Crystal, Symmetry, Case, Theory, Result
NbTi₂O₅, Pc, -, r2SCAN+U, V/N 10.9 Å3/atom
FeBi, P-1, -, r2SCAN+rVV10, V/N 23.7 Å3/atom
CuC₅, P3̄m1, -, r2SCAN+rVV10, V/N 6.6 Å3/atom
Ti₃CTe, C2/m, -, r2SCAN+rVV10, magnetic moment 0.00 μ_B/atom
Ca₃AsP, Pnma, -, hybrid DFT (HSE06), calculated electronic band gap 1.69 eV
Li2BeCl4, Fddd, -, DFT (r2SCAN), density 1.87 g cm⁻³; energy relative to competing phases 34 meV/atom; atomisation energy per atom 3.60 eV atom⁻¹
ScZn₂LiS₄, P3m1, (0001) surface plane, r2SCAN+rVV10, specific surface energy 0.56 J m⁻²
HfZn₃PN₅, P2₁/c, -, r2SCAN+rVV10, density 7.04 g cm⁻³; energy relative to competing phases 122 meV/atom; atomisation energy per atom 4.66 eV atom⁻¹